Calculated properties

1. otherwise clean InN(11-20), reaction NH3(g) + CH3* → NH2* + CH4(g) (exchange with a surface group; the molecule's H atom bonds to the surface group's C atom, and the rest of the molecule stays on the surface) at a surface In atom, a neighbouring N bears H, 1.40 nm² cell: HSE06-D3(BJ)//r2SCAN+rVV10 (remark: not checked against measurements) activation barrier (from the adsorbed state) 1.81 eV, transition-state energy (relative to the separated reactants) 0.25 eV, reverse barrier (from the adsorbed products) 0.41 eV
2. fluorinated hexagonal wurtzite (P6_3mc) ZnO(10-10) with 11.9 F/nm², ligand transfer F* + SiF2Cl2 → Cl* + SiF3Cl, which hands Cl to a top Zn atom (originally bonded to 4 F and 1 O), 1.34 nm² cell: HSE06-D3(BJ)//r2SCAN+rVV10 (remark: r2SCAN+rVV10 missed its lab check on barriers; the surface is metastable, as it has a lower form) activation barrier (from the adsorbed state) 0.43 eV, transition-state energy (relative to the separated reactants) -0.04 eV, reverse barrier (from the adsorbed products) 1.50 eV, overall barrier (largest rise from any state to a later one, desorption included) 0.43 eV
3. clean InP(111)A-2×2, reaction AsH3(g) → AsH2* + H* (dissociative adsorption; AsH2 goes to the In atom and H to the P atom) at two bonded surface atoms (bare In and bare P), 1.80 nm² cell: rev-vdW-DF2//r2SCAN+rVV10 (remark: r2SCAN+rVV10 missed its lab check on barriers) activation barrier (from the adsorbed state) 0.84 eV, transition-state energy (relative to the separated reactants) 0.54 eV, reverse barrier 1.24 eV
4. clean GaAs(110) surface, reaction Si2H6(g) → SiH3* + SiH3* (dissociative adsorption; SiH3 goes to the Ga atom and SiH3 to the As atom) at two top atoms that face each other across a trough (bare Ga and bare As), 1.35 nm² cell: r2SCAN+rVV10 (remark: this method missed its lab check on barriers) activation barrier (from the adsorbed state) 1.60 eV, transition-state energy (relative to the separated reactants) 0.98 eV, reverse barrier 1.38 eV, overall barrier (largest rise from any state to a later one) 1.60 eV
5. β-phase Si3N4 (0001) surface functionalized with NH2 at 6.0 groups/nm² and NH at 6.0 groups/nm², etch step (*N)Si(OH)3 + H2O(g) + H2O(g) → *NH + H2O(g) + Si(OH)4(g) (H2O breaking the last Si-N back bond, with a second H2O as the proton's relay; once the site has reacted with 2 H2O), 1.50 nm² cell: RPBE//r2SCAN+rVV10 (remark: r2SCAN+rVV10 missed its lab check on barriers) activation barrier (from the adsorbed state) 1.97 eV, transition-state energy (relative to the separated reactants) 1.47 eV, reverse barrier (from the adsorbed products) 2.53 eV
6. AlN(10-10), with one OH on each top Al and one H on each top N, etch step *Al + *OH + HF(g) + HF(g) → *Al-F + HF(g) + H2O(g) (HF turning OH into H2O, with a second HF as the proton's relay), 0.93 nm² cell: rev-vdW-DF2//r2SCAN+rVV10 (remark: not checked against measurements; the surface is metastable, as it has a lower form) activation barrier (from the adsorbed state) 0.39 eV, transition-state energy (relative to the separated reactants) -1.08 eV, reverse barrier (from the adsorbed products) 0.23 eV, overall barrier (largest rise from any state to a later one, desorption included) 1.07 eV
7. Ge(111) with a monolayer of H (one on each outermost Ge atom), etch step (*Ge)SiI3 + HF(g) → *GeH + SiI3F(g) (HF breaking the last Si-Ge back bond), 1.25 nm² cell: r2SCAN+rVV10 (remark: this method missed its lab check on barriers; a lower path may exist) activation barrier (from the adsorbed state) 1.89 eV, transition-state energy (relative to the separated reactants) 1.64 eV, reverse barrier (from the adsorbed products) 2.64 eV
8. amorphous SiO2 with 1.4 free OH per nm², etch step (*O)SiF3 + HCl(g) → *OH + SiClF3(g) (HCl breaking the last Si-O back bond; once the site has reacted with 2 HF), at the Si that starts bonded to F at 1.56, F at 1.57, F at 1.58 and O at 1.59 Å, whose 1.59 Å bond breaks, 1.45 nm² cell: RPBE//r2SCAN+rVV10 (remark: r2SCAN+rVV10 missed its lab check on barriers; one patch of a glass that a learned potential made; one site of one small amorphous model; the surface is metastable, as it has a lower form) activation barrier (from the adsorbed state) 1.61 eV, transition-state energy (relative to the separated reactants) 1.65 eV, reverse barrier (from the adsorbed products) 1.24 eV, overall barrier (largest rise from any state to a later one, desorption included) 1.65 eV